With r2SCAN+rVV10 shifted to the HSE06 gap, we obtain for AgAs2Br [P3m1] a no(589 nm) of 3.80 and a RI at 589 nm (along c) of 3.31. Calculations on C8H6FNO [#4] with r2SCAN+rVV10 shifted to the HSE06 gap yield an index of refraction at 589 nm along a principal axis tilted 42° from a of 1.56, a refractive index at 589 nm for light polarized along b of 1.90 and a n (λ = 589 nm, E at 37° to c) of 1.92. Calculations on V2AgNaO4F4 [#13] with r2SCAN shifted to the HSE06 gap yield an index of refraction at 589 nm along a principal axis tilted 36° from a of 2.13, a refractive index at 589 nm for light polarized along b of 2.24 and a n (λ = 589 nm, E at 38° to c) of 2.39. With r2SCAN shifted to the HSE06 gap, we obtain for Bi14O24Se [#1] a RI at 589 nm (vibration direction 9° from b) of 2.33, an index of refraction at 589 nm along a principal axis tilted 7° from a of 2.33 and a refractive index (589 nm, nearly ⊥ ab plane) of 2.34.